Simulation summary

| crystal | space group | case | theory | remark | total (electronic + ionic) dielectric constant | measured |
|---|---|---|---|---|---|---|
| AgCuAl₂S₄ | #121 | - | DFT-PBEsol | doubtful | 8.7 | - |
| Ba₂CuO₂F | #166 | (0001) biaxial strain, ε∥ = +2%, ε⊥ = 0 | r²SCAN+D3(BJ)-ATM | - | 13.0 | - |
| Na2LiSbS4 | P-42m | - | DFT-PBEsol | - | 3.7 | - |
| moissanite-6H (silicon carbide) | - | (11-20) biaxial strain, ε∥ = +3%, ε⊥ = 0 | DFT-r2SCAN | - | 10.3 | unstrained SiC (wurtzite, 6-layer polytype, P63mc): static permittivity = 10.32 (listed c/a implies six-layer (6H) cell) |
| rhombohedral perovskite BiAlO₃ | - | (11-20)-plane biaxial strain: +0.8% | DFT-PBEsol | - | 51.0 | unstrained BiAlO3 (rhombohedral, R3c): static permittivity = 94.2 (ceramic, 298 K) |
| Mg2CdZn3S6 | P3m1 | - | DFT-r2SCAN | - | 7.9 | - |
| RbNaBe₂P₂ | #99 | - | r²SCAN+D4 | doubtful | 11.1 | - |
| K2CaMgP2 | P-4m2 | - | DFT-PBEsol | - | 12.6 | - |